Computed values

r²SCAN run on trigonal Tl2ZrAs2O8 [P-3] finished: electric field gradient V_zz at Tl = -4.77 ×10²¹ V/m², Tl-site field-gradient asymmetry parameter = 0.00, electric field gradient V_zz at Zr = -0.51 ×10²¹ V/m², Zr-site field-gradient asymmetry parameter = 0.00, magnitude of the Zr quadrupole coupling constant = 2.18 MHz, max. NQR freq. (Zr) = 0.655 MHz
r²SCAN run on tetragonal RhMgSc2 [P4/mmm] finished: electric field gradient V_zz at Sc = 0.85 ×10²¹ V/m², Sc-site field-gradient asymmetry parameter = 0.00, magnitude of the Sc quadrupole coupling constant = 4.52 MHz, max. NQR freq. (Sc) = 0.969 MHz, electric field gradient V_zz at Mg = 0.48 ×10²¹ V/m², Mg-site field-gradient asymmetry parameter = 0.00
r2SCAN+rVV10 run on hexagonal CrSeS [P-6m2] finished: electric field gradient V_zz at Se = -13.0 ×10²¹ V/m², Se-site field-gradient asymmetry parameter = 0.16, electric field gradient V_zz at S = -5.74 ×10²¹ V/m², S-site field-gradient asymmetry parameter = 0.06, magnitude of the S quadrupole coupling constant = 9.64 MHz, max. NQR freq. (S) = 4.82 MHz
r²SCAN run on orthorhombic Sn3NiSr [Cmmm] finished: electric field gradient V_zz at Sr = -1.46 ×10²¹ V/m², Sr-site field-gradient asymmetry parameter = 0.50, magnitude of the Sr quadrupole coupling constant = 10.7 MHz, max. NQR freq. (Sr) = 1.75 MHz, electric field gradient V_zz at Ni = -3.75 ×10²¹ V/m², Ni-site field-gradient asymmetry parameter = 0.29
r²SCAN run on monoclinic BeK2Si4O10 [P21/c] finished: electric field gradient V_zz at Be = 0.115 ×10²¹ V/m², Be-site field-gradient asymmetry parameter = 0.51, magnitude of the Be quadrupole coupling constant = 0.147 MHz, max. NQR freq. (Be) = 0.076 MHz
r2SCAN+rVV10 run on hexagonal Bi2RuZr3Y3 [P-62m] finished: electric field gradient V_zz at Ru = 3.67 ×10²¹ V/m², Ru-site field-gradient asymmetry parameter = 0.00, magnitude of the Ru quadrupole coupling constant = 40.8 MHz, max. NQR freq. (Ru) = 12.3 MHz, electric field gradient V_zz at Bi = -11.1 ×10²¹ V/m², Bi-site field-gradient asymmetry parameter = 0.00
r²SCAN run on tetragonal Cd2AcNaO4 [I4/mmm] finished: electric field gradient V_zz at Ac = 13.2 ×10²¹ V/m², Ac-site field-gradient asymmetry parameter = 0.00
r2SCAN+rVV10 run on monoclinic ScLa2Sb3 [C2/m] finished: electric field gradient V_zz at Sc = 0.16 ×10²¹ V/m², Sc-site field-gradient asymmetry parameter = 0.42, magnitude of the Sc quadrupole coupling constant = 0.859 MHz, max. NQR freq. (Sc) = 0.181 MHz
r2SCAN+rVV10 run on monoclinic Np2BiTl3S6 [C2/m] finished: electric field gradient V_zz at Bi = -9.63 ×10²¹ V/m², Bi-site field-gradient asymmetry parameter = 0.16, magnitude of the Bi quadrupole coupling constant = 98.3 MHz, max. NQR freq. (Bi) = 16.3 MHz
r2SCAN+rVV10 run on triclinic Rb2SiTe3 [P-1] finished: electric field gradient V_zz at Si = -2.49 ×10²¹ V/m², Si-site field-gradient asymmetry parameter = 0.91
r²SCAN run on tetragonal Co2CaGe2 [I4/mmm] finished: electric field gradient V_zz at Ca = -1.56 ×10²¹ V/m², Ca-site field-gradient asymmetry parameter = 0.00, magnitude of the Ca quadrupole coupling constant = 1.54 MHz, max. NQR freq. (Ca) = 0.329 MHz, electric field gradient V_zz at Co = -2.77 ×10²¹ V/m², Co-site field-gradient asymmetry parameter = 0.00
r²SCAN run on monoclinic AcInNa2F8 [P2/m] finished: electric field gradient V_zz at Na = 0.61 ×10²¹ V/m², Na-site field-gradient asymmetry parameter = 0.63, magnitude of the Na quadrupole coupling constant = 1.53 MHz, max. NQR freq. (Na) = 0.814 MHz, electric field gradient V_zz at In = 12.2 ×10²¹ V/m², In-site field-gradient asymmetry parameter = 0.47
r2SCAN+rVV10 run on tetragonal ReTe2Cl4 [I-4] finished: electric field gradient V_zz at Re = -8.54 ×10²¹ V/m², Re-site field-gradient asymmetry parameter = 0.19, magnitude of the Re quadrupole coupling constant = 401 MHz, max. NQR freq. (Re) = 119 MHz
r²SCAN run on tetragonal CuNi4Y2Sb3 [P-4m2] finished: electric field gradient V_zz at Y = -1.46 ×10²¹ V/m², Y-site field-gradient asymmetry parameter = 0.33, electric field gradient V_zz at Cu = 0.79 ×10²¹ V/m², Cu-site field-gradient asymmetry parameter = 0.00, magnitude of the Cu quadrupole coupling constant = 4.23 MHz, max. NQR freq. (Cu) = 2.11 MHz
r²SCAN run on hexagonal InAuZr4N2 [P-6m2] finished: electric field gradient V_zz at In = -26.0 ×10²¹ V/m², In-site field-gradient asymmetry parameter = 0.00, magnitude of the In quadrupole coupling constant = 486 MHz, max. NQR freq. (In) = 81.0 MHz, electric field gradient V_zz at N = -0.47 ×10²¹ V/m², N-site field-gradient asymmetry parameter = 0.00
r²SCAN run on NbCo2Ni [R-3m] finished: electric field gradient V_zz at Co = 1.36 ×10²¹ V/m², Co-site field-gradient asymmetry parameter = 0.65, magnitude of the Co quadrupole coupling constant = 13.8 MHz, max. NQR freq. (Co) = 2.83 MHz, electric field gradient V_zz at Ni = 2.53 ×10²¹ V/m², Ni-site field-gradient asymmetry parameter = 0.68
r²SCAN run on Ba2Au3Zn2 [Cmcm] finished: electric field gradient V_zz at Zn = 3.64 ×10²¹ V/m², Zn-site field-gradient asymmetry parameter = 0.63, magnitude of the Zn quadrupole coupling constant = 10.7 MHz, max. NQR freq. (Zn) = 3.02 MHz
r2SCAN+rVV10 run on monoclinic TlRb2Sb2 [C2/m] finished: electric field gradient V_zz at Tl = -16.0 ×10²¹ V/m², Tl-site field-gradient asymmetry parameter = 0.80
r²SCAN run on CaY2Pd [P4/mmm] finished: electric field gradient V_zz at Ca = -1.81 ×10²¹ V/m², Ca-site field-gradient asymmetry parameter = 0.00, magnitude of the Ca quadrupole coupling constant = 1.79 MHz, max. NQR freq. (Ca) = 0.383 MHz, electric field gradient V_zz at Y = 0.45 ×10²¹ V/m², Y-site field-gradient asymmetry parameter = 0.00
r²SCAN run on tetragonal NiMnLaGe2 [I-4m2] finished: electric field gradient V_zz at Ge = 10.2 ×10²¹ V/m², Ge-site field-gradient asymmetry parameter = 0.59, magnitude of the Ge quadrupole coupling constant = 48.3 MHz, max. NQR freq. (Ge) = 7.82 MHz
r²SCAN run on Ni5Ga2Sn [I4/mmm] finished: electric field gradient V_zz at Ga = -3.70 ×10²¹ V/m², Ga-site field-gradient asymmetry parameter = 0.00, magnitude of the Ga quadrupole coupling constant = 15.3 MHz, max. NQR freq. (Ga) = 7.65 MHz, electric field gradient V_zz at Sn = 2.11 ×10²¹ V/m², Sn-site field-gradient asymmetry parameter = 0.00
r²SCAN run on orthorhombic GaRhTi2 [Cmmm] finished: electric field gradient V_zz at Ti = 2.32 ×10²¹ V/m², Ti-site field-gradient asymmetry parameter = 0.49, magnitude of the Ti quadrupole coupling constant = 13.9 MHz, max. NQR freq. (Ti) = 2.90 MHz, electric field gradient V_zz at Rh = -2.99 ×10²¹ V/m², Rh-site field-gradient asymmetry parameter = 0.00
r²SCAN run on tetragonal Pd14MnV [P4/mmm] finished: electric field gradient V_zz at V = -0.64 ×10²¹ V/m², V-site field-gradient asymmetry parameter = 0.00, magnitude of the V quadrupole coupling constant = 0.808 MHz, max. NQR freq. (V) = 0.173 MHz, electric field gradient V_zz at Mn = -0.20 ×10²¹ V/m², Mn-site field-gradient asymmetry parameter = 0.00
r²SCAN run on orthorhombic Cu2MgY2 [Cmmm] finished: electric field gradient V_zz at Y = -1.52 ×10²¹ V/m², Y-site field-gradient asymmetry parameter = 0.63, electric field gradient V_zz at Mg = -1.39 ×10²¹ V/m², Mg-site field-gradient asymmetry parameter = 0.48, magnitude of the Mg quadrupole coupling constant = 6.69 MHz, max. NQR freq. (Mg) = 1.93 MHz
r2SCAN+rVV10 run on FrAtCl4 [C2/c] finished: electric field gradient V_zz at Fr = 10.8 ×10²¹ V/m², Fr-site field-gradient asymmetry parameter = 0.57, electric field gradient V_zz at At = -397 ×10²¹ V/m², At-site field-gradient asymmetry parameter = 0.02
r2SCAN+rVV10 run on monoclinic C14H10CoN8O2 [C2/m] finished: electric field gradient V_zz at Co = -12.0 ×10²¹ V/m², Co-site field-gradient asymmetry parameter = 0.59, magnitude of the Co quadrupole coupling constant = 121 MHz, max. NQR freq. (Co) = 25.1 MHz, electric field gradient V_zz at O = 26.0 ×10²¹ V/m², O-site field-gradient asymmetry parameter = 0.24
r²SCAN run on cubic Cu4PdPa [F-43m] finished: electric field gradient V_zz at Pa = 0.00 ×10²¹ V/m², electric field gradient V_zz at Pd = 0.00 ×10²¹ V/m², electric field gradient V_zz at Cu = -4.30 ×10²¹ V/m², Cu-site field-gradient asymmetry parameter = 0.00, magnitude of the Cu quadrupole coupling constant = 22.9 MHz, max. NQR freq. (Cu) = 11.4 MHz
r²SCAN run on CaMg5 [Cmmm] finished: electric field gradient V_zz at Ca = 0.29 ×10²¹ V/m², Ca-site field-gradient asymmetry parameter = 0.33, magnitude of the Ca quadrupole coupling constant = 0.290 MHz, max. NQR freq. (Ca) = 0.061 MHz
r²SCAN run on rhombohedral ScLaS2 [R-3m] finished: electric field gradient V_zz at La = -6.22 ×10²¹ V/m², La-site field-gradient asymmetry parameter = 0.00, magnitude of the La quadrupole coupling constant = 31.0 MHz, max. NQR freq. (La) = 6.63 MHz, electric field gradient V_zz at Sc = 0.00 ×10²¹ V/m², electric field gradient V_zz at S = -0.25 ×10²¹ V/m²
r²SCAN run on orthorhombic AgPSe [Pnma] finished: electric field gradient V_zz at Ag = -8.41 ×10²¹ V/m², Ag-site field-gradient asymmetry parameter = 0.30, electric field gradient V_zz at P = -7.55 ×10²¹ V/m², P-site field-gradient asymmetry parameter = 0.07, electric field gradient V_zz at Se = 40.8 ×10²¹ V/m², Se-site field-gradient asymmetry parameter = 0.35
r²SCAN run on Y3Ni2B2N3 [I4/mmm] finished: electric field gradient V_zz at Ni = 0.44 ×10²¹ V/m², Ni-site field-gradient asymmetry parameter = 0.00, magnitude of the Ni quadrupole coupling constant = 1.74 MHz, max. NQR freq. (Ni) = 0.868 MHz, electric field gradient V_zz at B = -1.50 ×10²¹ V/m², B-site field-gradient asymmetry parameter = 0.00
r²SCAN run on YMg3Cu3 [P63/m] finished: electric field gradient V_zz at Cu = 5.46 ×10²¹ V/m², Cu-site field-gradient asymmetry parameter = 0.76, magnitude of the Cu quadrupole coupling constant = 29.0 MHz, max. NQR freq. (Cu) = 15.9 MHz